Calculated properties

| compound | system | functional | remark | ALD window upper limit (scan range 50–400 °C) [°C] |
|---|---|---|---|---|
| thermal ALD of Ir on Ir(111) using Ir(CH2CHCH2)(CO)3 and O2 | doses: 10 Pa for 2 s then 100 Pa for 10 s, with 5 s purges | a mean-field microkinetic model on optB88-vdW//rev-vdW-DF2 (worse than guessing on published processes) | this model missed its lab check; the model has no sink for the precursor's carbon, so any that stays limits growth; no sign that the precursor is stable; near this end, growth that counts as self-limited may still rise with the dose | 275 |